Relaxed structures from a DFT study of the reaction O-H* + SnMe(NMe2)3 → O-SnMe(NMe2)2* + HNMe2 (first ligand exchange) on α-cristobalite SiO2(101) with 4.9 single silanols per nm²

They can include metastable forms, forms that only their symmetry keeps from distorting, and reference structures, such as a clean host or a free molecule. Many lattices were held, and may come from another functional. Learned potentials proposed many of the starting structures, and made any amorphous part.

A slab (5 C, 30 H, 2 N, 64 O, 32 Si and 1 Sn atoms), relaxed in r2SCAN+rVV10 with the first 40 atoms held:
134
Lattice="12.8567 0 0 -2.0524 12.6918 0 0 0 27.5" pbc="T T F"
H 7.08 2.814 6
H 3.353 5.987 6
H -0.375 9.16 6
H 8.755 12.333 6
H 1.73 0.184 6.474
H 10.859 3.357 6.474
H 7.132 6.53 6.474
H 3.405 9.703 6.474
O 5.86 1.102 7.332
O 2.133 4.275 7.332
O 11.262 7.448 7.332
O 7.535 10.621 7.332
Si 6.589 2.542 7.355
Si 2.862 5.715 7.355
Si -0.866 8.888 7.355
Si 8.264 12.061 7.355
Si 2.254 0.295 7.843
O 9.267 0.518 7.773
Si 11.383 3.467 7.843
O 5.539 3.691 7.773
Si 7.656 6.64 7.843
O 1.812 6.864 7.773
Si 3.929 9.813 7.843
O 10.941 10.037 7.773
O 0 2.816 7.898
O 9.129 5.989 7.898
O 5.402 9.162 7.898
O 1.675 12.335 7.898
Si 5.232 0.017 8.345
O 2.383 1.84 8.29
Si 1.505 3.19 8.345
O 11.512 5.013 8.29
Si 10.634 6.363 8.345
O 7.785 8.186 8.29
Si 6.907 9.536 8.345
O 4.058 11.358 8.29
O 7.806 2.577 8.414
O 4.078 5.75 8.414
O 0.351 8.923 8.414
O 9.481 12.096 8.414
Si 10.776 11.239 8.846
Si 9.109 1.72 8.854
O 10.409 2.679 8.864
Si 5.376 4.89 8.86
O 6.681 5.845 8.866
Si 1.65 8.065 8.854
O 2.956 9.018 8.866
O -0.774 12.188 8.868
O 5.236 0.647 9.839
O 1.519 3.858 9.805
O 10.676 7.004 9.823
O 6.948 10.16 9.829
O 10.517 10.662 10.332
O 8.957 1.151 10.36
O 5.177 4.328 10.366
O 1.448 7.494 10.354
O 0.158 2.12 11.227
O 9.218 5.31 11.201
O 5.497 8.474 11.233
O 1.774 11.642 11.231
Si 4.608 0.371 11.306
Si 0.888 3.571 11.253
Si 9.998 6.729 11.253
Si 6.279 9.895 11.266
O -0.175 4.736 11.612
O 8.965 7.921 11.592
O 5.263 11.102 11.592
O 3.592 1.564 11.709
Si 11.05 10.824 11.846
Si 9.431 1.36 11.898
Si 5.653 4.508 11.907
Si 1.919 7.69 11.891
O -0.342 10.17 11.979
O 7.141 3.917 12.119
O 3.397 7.083 12.118
O 10.913 0.778 12.169
O 9.522 2.925 12.294
O 2.076 3.64 12.333
O 5.762 6.072 12.314
O 2.022 9.242 12.314
Si 1.174 10.625 12.349
O -1.662 12.376 12.278
O 5.794 0.362 12.41
Si 12.477 1.104 12.379
Si 8.683 4.3 12.358
O 11.146 6.739 12.395
Si 4.939 7.458 12.375
O 7.436 9.904 12.399
Si -0.389 5.873 12.746
Si 8.753 9.035 12.747
O 8.381 0.56 12.825
Si 3.335 2.73 12.814
O 0.88 6.873 12.832
O 10.027 10.033 12.83
Si 5.084 12.219 12.757
O 4.641 3.697 12.873
O -0.083 1.791 13.832
O 8.898 5.037 13.805
O 5.12 8.184 13.83
O 1.288 11.356 13.762
H 0.868 1.909 14.041
O 2.825 2.162 14.228
H 9.801 4.987 14.153
O -0.729 5.167 14.178
H 8.678 7.36 14.221
H 6.024 8.209 14.174
O 8.457 8.3 14.172
H 4.78 10.538 14.179
O 4.972 11.484 14.201
H -0.371 4.282 14.321
H 3.182 1.437 14.877
H 10.824 10.666 15.131
H 2.776 8.927 15.163
H -1.932 12.436 15.301
H 3.326 12.637 15.426
H 0.483 8.004 15.588
Sn 0.526 11.368 15.589
C -1.594 11.482 15.706
N 3.454 0.479 16.106
C 2.695 9.407 16.151
H 3.331 10.296 16.151
C 4.911 0.467 16.262
H 5.282 1.5 16.268
C 0.475 8.565 16.537
N 1.325 9.751 16.513
H -0.561 8.832 16.77
H 10.964 11.394 16.752
H 3.104 8.706 16.89
H 1.72 1.205 17.069
C 2.804 1.183 17.214
H 3.156 2.222 17.24
H 3.178 12.683 17.2
H 0.822 7.881 17.323
H 3.02 0.73 18.192

A slab (5 C, 30 H, 2 N, 64 O, 32 Si and 1 Sn atoms), relaxed in r2SCAN+rVV10 with the first 40 atoms held:
134
Lattice="12.8567 0 0 -2.0524 12.6918 0 0 0 27.5" pbc="T T F"
H 7.08 2.814 6
H 3.353 5.987 6
H -0.375 9.16 6
H 8.755 12.333 6
H 1.73 0.184 6.474
H 10.859 3.357 6.474
H 7.132 6.53 6.474
H 3.405 9.703 6.474
O 5.86 1.102 7.332
O 2.133 4.275 7.332
O 11.262 7.448 7.332
O 7.535 10.621 7.332
Si 6.589 2.542 7.355
Si 2.862 5.715 7.355
Si -0.866 8.888 7.355
Si 8.264 12.061 7.355
Si 2.254 0.295 7.843
O 9.267 0.518 7.773
Si 11.383 3.467 7.843
O 5.539 3.691 7.773
Si 7.656 6.64 7.843
O 1.812 6.864 7.773
Si 3.929 9.813 7.843
O 10.941 10.037 7.773
O 0 2.816 7.898
O 9.129 5.989 7.898
O 5.402 9.162 7.898
O 1.675 12.335 7.898
Si 5.232 0.017 8.345
O 2.383 1.84 8.29
Si 1.505 3.19 8.345
O 11.512 5.013 8.29
Si 10.634 6.363 8.345
O 7.785 8.186 8.29
Si 6.907 9.536 8.345
O 4.058 11.358 8.29
O 7.806 2.577 8.414
O 4.078 5.75 8.414
O 0.351 8.923 8.414
O 9.481 12.096 8.414
Si 9.107 1.721 8.849
Si 10.775 11.239 8.848
O 10.408 2.678 8.863
Si 5.379 4.89 8.853
O 6.679 5.848 8.865
Si 1.651 8.068 8.86
O 2.957 9.018 8.866
O -0.772 12.187 8.868
O 5.283 0.653 9.819
O 1.542 3.807 9.838
O 10.66 7.009 9.822
O 6.909 10.156 9.834
O 8.931 1.146 10.346
O 5.192 4.297 10.345
O 10.517 10.674 10.339
O 1.449 7.545 10.379
O 0.066 2.141 11.238
O 9.163 5.359 11.212
O 1.759 11.681 11.23
Si 4.596 0.412 11.25
Si 0.878 3.545 11.281
Si 9.975 6.761 11.255
O 5.458 8.548 11.332
Si 6.255 9.959 11.295
O 3.566 1.623 11.53
O -0.126 4.769 11.612
O 8.97 7.974 11.599
O 5.271 11.199 11.602
Si 9.399 1.385 11.877
Si 5.647 4.516 11.885
Si 1.906 7.73 11.926
Si 11.041 10.853 11.858
O -0.341 10.219 11.981
O 10.857 0.747 12.152
O 9.536 2.957 12.23
O 7.127 3.92 12.155
O 5.741 6.085 12.242
O 3.373 7.108 12.154
Si 1.168 10.663 12.349
O -1.671 12.412 12.274
O 5.736 0.451 12.393
Si 12.408 1.105 12.38
O 2.006 3.506 12.443
Si 8.674 4.316 12.359
O 11.132 6.74 12.386
Si 4.922 7.468 12.423
O 2.005 9.284 12.381
O 7.44 9.977 12.398
Si -0.395 5.892 12.747
O 8.321 0.66 12.83
Si 3.363 2.668 12.762
O 4.607 3.712 12.831
Si 8.741 9.089 12.755
O 10.027 10.07 12.847
Si 5.027 12.303 12.768
O 0.853 6.916 12.853
O -0.216 1.783 13.85
O 8.911 5.003 13.823
O 1.282 11.385 13.81
O 5.094 8.044 13.929
H 1.007 12.315 13.853
O 3.136 1.839 14.129
H 9.828 4.986 14.138
H 0.696 1.751 14.174
O -0.749 5.161 14.163
H 5.988 8.285 14.204
O 8.406 8.358 14.172
O 4.841 11.592 14.18
H -0.408 4.267 14.287
H 8.682 7.438 14.267
H 6.572 1.931 14.557
H 3.943 1.468 14.705
H 5.562 3.084 15.43
C 6.051 2.106 15.502
H 2.798 9.471 15.549
H 8.636 0.463 15.702
N 5.026 1.068 15.723
Sn 3.867 11.858 15.869
H 7.255 11.611 16.239
H 6.785 2.143 16.318
C 2.612 10.209 16.331
H 1.567 10.508 16.304
C 6.698 12.503 16.571
H 3.817 2.313 16.92
C 4.321 1.341 16.988
H 3.553 0.58 17.164
N 5.406 12.179 17.161
H 9.374 0.339 17.307
H 2.88 9.801 17.305
H 5.001 1.369 17.851
H 6.039 10.328 18.042
C 5.543 11.281 18.294
H 4.568 11.051 18.733
H 6.145 11.761 19.079

A slab (5 C, 30 H, 2 N, 64 O, 32 Si and 1 Sn atoms), relaxed in r2SCAN+rVV10 with the first 40 atoms held:
134
Lattice="12.8567 0 0 -2.0524 12.6918 0 0 0 27.5" pbc="T T F"
H 7.08 2.814 6
H 3.353 5.987 6
H -0.375 9.16 6
H 8.755 12.333 6
H 1.73 0.184 6.474
H 10.859 3.357 6.474
H 7.132 6.53 6.474
H 3.405 9.703 6.474
O 5.86 1.102 7.332
O 2.133 4.275 7.332
O 11.262 7.448 7.332
O 7.535 10.621 7.332
Si 6.589 2.542 7.355
Si 2.862 5.715 7.355
Si -0.866 8.888 7.355
Si 8.264 12.061 7.355
Si 2.254 0.295 7.843
O 9.267 0.518 7.773
Si 11.383 3.467 7.843
O 5.539 3.691 7.773
Si 7.656 6.64 7.843
O 1.812 6.864 7.773
Si 3.929 9.813 7.843
O 10.941 10.037 7.773
O 0 2.816 7.898
O 9.129 5.989 7.898
O 5.402 9.162 7.898
O 1.675 12.335 7.898
Si 5.232 0.017 8.345
O 2.383 1.84 8.29
Si 1.505 3.19 8.345
O 11.512 5.013 8.29
Si 10.634 6.363 8.345
O 7.785 8.186 8.29
Si 6.907 9.536 8.345
O 4.058 11.358 8.29
O 7.806 2.577 8.414
O 4.078 5.75 8.414
O 0.351 8.923 8.414
O 9.481 12.096 8.414
Si 9.107 1.721 8.85
Si 10.775 11.239 8.848
O 10.408 2.678 8.863
Si 5.378 4.89 8.854
O 6.68 5.848 8.865
Si 1.65 8.068 8.86
O 2.957 9.018 8.866
O -0.772 12.187 8.868
O 5.288 0.649 9.821
O 1.542 3.813 9.834
O 10.662 7.006 9.823
O 6.905 10.155 9.836
O 8.935 1.147 10.349
O 5.189 4.299 10.347
O 10.516 10.674 10.339
O 1.444 7.545 10.378
O 0.073 2.136 11.227
O 9.164 5.357 11.214
O 1.768 11.673 11.228
Si 4.602 0.406 11.252
Si 0.877 3.545 11.275
Si 9.977 6.758 11.256
O 5.467 8.54 11.339
Si 6.26 9.953 11.301
O 3.57 1.615 11.53
O -0.132 4.762 11.61
O 8.974 7.972 11.597
O 5.273 11.188 11.622
Si 9.405 1.384 11.879
Si 5.646 4.51 11.887
Si 1.905 7.723 11.924
Si 11.044 10.85 11.856
O -0.337 10.215 11.973
O 3.373 7.1 12.141
O 10.865 0.75 12.155
O 9.538 2.957 12.234
O 7.127 3.915 12.15
O 5.74 6.078 12.254
Si 1.171 10.656 12.345
O -1.665 12.409 12.272
O 5.739 0.443 12.4
Si 12.418 1.105 12.375
O 2.01 3.511 12.431
Si 8.673 4.314 12.36
O 11.133 6.735 12.388
Si 4.919 7.461 12.425
O 2.005 9.276 12.387
O 7.448 9.973 12.401
Si -0.395 5.885 12.747
O 8.329 0.656 12.833
Si 3.359 2.664 12.756
O 4.609 3.7 12.833
Si 8.749 9.084 12.757
O 10.034 10.068 12.847
Si 5.034 12.302 12.779
O 0.855 6.905 12.851
O -0.193 1.789 13.84
O 8.903 5.001 13.825
O 1.28 11.383 13.806
H 0.993 12.309 13.844
O 5.067 8.039 13.933
O 3.11 1.837 14.12
H 9.818 4.98 14.145
H 0.722 1.758 14.156
O -0.746 5.152 14.163
H 5.95 8.304 14.221
O 8.425 8.351 14.173
O 4.859 11.608 14.203
H -0.41 4.255 14.28
H 8.678 7.423 14.255
H 3.909 1.451 14.702
H 6.549 1.922 14.651
H 5.492 3.061 15.492
H 2.814 9.414 15.501
C 5.98 2.082 15.571
N 4.955 1.035 15.73
H 6.741 12.598 15.705
Sn 3.822 11.821 15.855
C 2.605 10.14 16.288
H 1.551 10.407 16.266
H 6.679 2.114 16.419
C 6.606 12.612 16.789
H 3.684 2.232 16.914
C 4.201 1.267 16.973
H 3.441 0.49 17.103
H 8.721 0.967 17.131
N 5.359 11.974 17.159
H 7.454 12.073 17.236
H 2.893 9.732 17.257
H 4.845 1.285 17.864
C 5.117 11.983 18.583
H 4.171 11.486 18.826
H 7.13 0.31 19.01
H 5.916 11.444 19.114

A slab (5 C, 30 H, 2 N, 64 O, 32 Si and 1 Sn atoms), relaxed in r2SCAN+rVV10 with the first 40 atoms held:
134
Lattice="12.8567 0 0 -2.0524 12.6918 0 0 0 27.5" pbc="T T F"
H 7.08 2.814 6
H 3.353 5.987 6
H -0.375 9.16 6
H 8.755 12.333 6
H 1.73 0.184 6.474
H 10.859 3.357 6.474
H 7.132 6.53 6.474
H 3.405 9.703 6.474
O 5.86 1.102 7.332
O 2.133 4.275 7.332
O 11.262 7.448 7.332
O 7.535 10.621 7.332
Si 6.589 2.542 7.355
Si 2.862 5.715 7.355
Si -0.866 8.888 7.355
Si 8.264 12.061 7.355
Si 2.254 0.294 7.843
O 9.266 0.518 7.774
Si 11.383 3.467 7.843
O 5.539 3.691 7.774
Si 7.656 6.64 7.843
O 1.812 6.864 7.774
Si 3.929 9.813 7.843
O 10.942 10.037 7.774
O 0 2.816 7.898
O 9.129 5.989 7.898
O 5.402 9.162 7.898
O 1.675 12.335 7.898
Si 5.232 0.017 8.345
O 2.383 1.84 8.29
Si 1.505 3.19 8.345
O 11.512 5.013 8.29
Si 10.634 6.363 8.345
O 7.785 8.186 8.29
Si 6.907 9.536 8.345
O 4.058 11.358 8.29
O 7.806 2.577 8.414
O 4.078 5.75 8.414
O 0.351 8.923 8.414
O 9.48 12.096 8.414
Si 10.775 11.238 8.849
Si 9.109 1.72 8.854
O 10.408 2.679 8.864
Si 5.377 4.889 8.854
O 6.68 5.847 8.867
Si 1.653 8.067 8.855
O 2.956 9.02 8.867
O -0.774 12.188 8.869
O 5.246 0.649 9.837
O 1.522 3.854 9.808
O 10.676 7.008 9.823
O 6.924 10.172 9.827
O 5.179 4.291 10.344
O 10.517 10.66 10.334
O 8.954 1.15 10.358
O 1.472 7.504 10.363
O 0.126 2.145 11.238
O 9.204 5.337 11.21
O 1.751 11.667 11.222
Si 4.599 0.388 11.296
Si 0.874 3.584 11.252
Si 9.995 6.75 11.255
O 5.482 8.515 11.263
Si 6.266 9.934 11.278
O -0.169 4.771 11.598
O 8.974 7.952 11.591
O 5.259 11.142 11.621
O 3.587 1.594 11.672
Si 9.424 1.37 11.895
Si 5.664 4.505 11.875
Si 1.933 7.712 11.902
Si 11.05 10.839 11.85
O -0.342 10.184 11.978
O 7.144 3.908 12.115
O 10.9 0.775 12.175
O 5.776 6.075 12.224
O 3.404 7.107 12.172
O 9.536 2.94 12.27
O 2.057 3.648 12.343
O 2.021 9.269 12.324
Si 1.167 10.648 12.345
O -1.66 12.396 12.253
O 5.758 0.372 12.426
Si 12.462 1.11 12.382
Si 8.684 4.305 12.354
O 11.143 6.756 12.397
Si 4.964 7.46 12.384
O 7.444 9.943 12.39
Si -0.386 5.897 12.742
Si 8.753 9.069 12.745
O 8.361 0.6 12.83
Si 3.338 2.755 12.781
O 0.878 6.903 12.838
O 10.031 10.058 12.845
Si 5.066 12.253 12.792
O 4.64 3.723 12.855
O -0.102 1.784 13.842
O 8.892 5.023 13.812
O 1.253 11.399 13.753
O 5.209 8.076 13.869
H 0.844 1.851 14.073
H 9.8 4.986 14.149
H 6.126 8.269 14.109
O 2.872 2.168 14.21
O -0.716 5.174 14.169
H 8.66 7.389 14.216
O 8.426 8.326 14.161
H -0.372 4.28 14.288
O 4.988 11.6 14.261
H 4.31 10.938 14.545
H 3.387 1.524 14.795
H 2.035 8.628 14.859
H 6.007 0.624 15.405
H 3.576 8.112 15.534
C 2.708 8.752 15.711
Sn 1.525 11.402 15.694
N 3.15 10.15 15.816
H 5.421 2.223 15.904
N 4.005 0.683 16.088
C 5.393 1.15 16.137
H -0.599 9.823 16.121
H -1.116 11.522 16.13
C -0.365 10.82 16.496
H 2.193 8.401 16.62
H 4.941 9.696 16.794
H 3.222 2.383 17.037
C 4.053 10.319 16.954
H 4.39 11.355 17.025
H 2.168 0.968 17.097
H 5.841 1.014 17.132
C 3.21 1.292 17.156
H -0.36 10.813 17.586
H 3.607 10.018 17.916
H 3.595 1.058 18.16

A slab (5 C, 30 H, 2 N, 64 O, 32 Si and 1 Sn atoms), relaxed in r2SCAN+rVV10 with the first 40 atoms held:
134
Lattice="12.8567 0 0 -2.0524 12.6918 0 0 0 27.5" pbc="T T F"
H 7.08 2.814 6
H 3.353 5.987 6
H -0.375 9.16 6
H 8.755 12.333 6
H 1.73 0.184 6.474
H 10.859 3.357 6.474
H 7.132 6.53 6.474
H 3.405 9.703 6.474
O 5.86 1.102 7.332
O 2.133 4.275 7.332
O 11.262 7.448 7.332
O 7.535 10.621 7.332
Si 6.589 2.542 7.355
Si 2.862 5.715 7.355
Si -0.866 8.888 7.355
Si 8.264 12.061 7.355
Si 2.254 0.295 7.843
O 9.267 0.518 7.773
Si 11.383 3.467 7.843
O 5.539 3.691 7.773
Si 7.656 6.64 7.843
O 1.812 6.864 7.773
Si 3.929 9.813 7.843
O 10.941 10.037 7.773
O 0 2.816 7.898
O 9.129 5.989 7.898
O 5.402 9.162 7.898
O 1.675 12.335 7.898
Si 5.232 0.017 8.345
O 2.383 1.84 8.29
Si 1.505 3.19 8.345
O 11.512 5.013 8.29
Si 10.634 6.363 8.345
O 7.785 8.186 8.29
Si 6.907 9.536 8.345
O 4.058 11.358 8.29
O 7.806 2.577 8.414
O 4.078 5.75 8.414
O 0.351 8.923 8.414
O 9.481 12.096 8.414
Si 9.107 1.721 8.849
Si 10.775 11.238 8.849
O 10.408 2.679 8.865
Si 5.377 4.889 8.855
O 6.679 5.846 8.867
Si 1.651 8.07 8.862
O 2.959 9.016 8.865
O -0.774 12.189 8.868
O 5.292 0.651 9.823
O 1.531 3.825 9.829
O 10.658 7.005 9.824
O 6.915 10.151 9.835
O 8.929 1.153 10.35
O 5.18 4.289 10.345
O 10.513 10.673 10.339
O 1.457 7.557 10.388
Si 4.593 0.379 11.246
O 0.044 2.17 11.233
O 9.139 5.375 11.219
O 1.757 11.655 11.18
Si 0.855 3.574 11.266
Si 9.962 6.771 11.254
O 5.458 8.542 11.331
Si 6.252 9.956 11.291
O 3.554 1.59 11.523
O -0.142 4.799 11.603
O 8.963 7.992 11.587
O 5.267 11.197 11.587
Si 9.381 1.397 11.884
Si 5.624 4.502 11.889
Si 1.894 7.764 11.94
Si 11.034 10.87 11.857
O -0.352 10.239 11.993
O 10.841 0.772 12.174
O 9.514 2.971 12.235
O 7.107 3.923 12.165
O 5.705 6.071 12.242
O 3.358 7.141 12.199
O -1.694 12.435 12.25
O 5.718 0.413 12.409
Si 12.396 1.127 12.375
O 2.007 3.547 12.406
Si 8.652 4.329 12.363
O 11.109 6.752 12.396
Si 4.918 7.469 12.427
O 1.987 9.313 12.4
O 7.429 9.981 12.404
Si 1.154 10.708 12.364
Si 3.332 2.663 12.714
Si -0.408 5.915 12.746
Si 8.739 9.102 12.748
O 8.301 0.666 12.831
O 4.587 3.682 12.834
O 10.016 10.091 12.849
Si 5.028 12.286 12.766
O 0.833 6.944 12.857
O 1.22 11.565 13.727
O -0.204 1.811 13.84
O 8.892 5.018 13.828
O 5.148 8.04 13.93
H 3.128 0.857 13.989
H 0.716 1.781 14.142
O 3.043 1.828 14.09
H 9.812 5.002 14.134
O -0.746 5.171 14.161
H 8.67 7.43 14.236
H 6.054 8.289 14.164
O 8.411 8.357 14.162
O 4.886 11.529 14.166
H -0.42 4.268 14.263
H 1.755 11.259 14.596
H 3.322 9.186 15.055
H 1.632 8.98 15.547
H 5.024 1.672 15.559
H 6.768 1.923 15.816
C 2.588 9.447 15.82
N 2.414 10.904 15.883
Sn 4.182 11.996 15.952
C 5.884 1.391 16.169
H 6.926 10.02 16.198
H 5.348 9.23 16.376
H 0.466 10.824 16.665
H 2.907 9.027 16.783
C 6.068 9.881 16.876
C 1.435 11.278 16.907
H 1.299 12.363 16.926
H 5.697 1.639 17.214
N 5.445 11.138 17.275
H 7.291 12.229 17.333
H 6.432 9.355 17.769
H 1.725 10.939 17.912
C 6.395 12.018 17.94
H 7.979 0.281 18.198
H 6.735 11.556 18.877
